| Crystal | System | Functional | Remark | Smallest bond length between Cu of the adsorbate and Al of the surface [Å] | Minimum Cu(ads)-Cu(surf) bond distance [Å] | Smallest bond length between O of the adsorbate and Al of the surface [Å] | Smallest bond length between O of the adsorbate and Cu of the surface [Å] | Largest O-C bond length inside the adsorbate [Å] | d_max(C-C) within the adsorbate [Å] |
|---|---|---|---|---|---|---|---|---|---|
| Cu(hfac)2 adsorbed on Al/Cu-terminated θ-CuAl2(101) | hfac: hexafluoroacetylacetonate | rev-vdW-DF2 | a bond is so stretched that an adsorbate may be little more than its pieces; some starts fell apart, so it may be short-lived | 2.41 | 2.48 | 1.80 | 2.23 | 1.33 | 1.55 |